When H_i defect in amorphous In-Sn-Zn oxide, cation ratio In:Sn:Zn = 3:1:2 (Fermi level at the conduction band minimum, against ½H2) is calculated with DD-PBE0 (remark: a learned potential made the glass; not checked against measurements), the inter-sample standard deviation of the defect formation energy at its most stable site, charge +1 is 0.10 eV and the std. dev. over samples of E$_{form}$ at the lowest-energy site (charge -1, hydride sites only at charge -1) is 0.09 eV.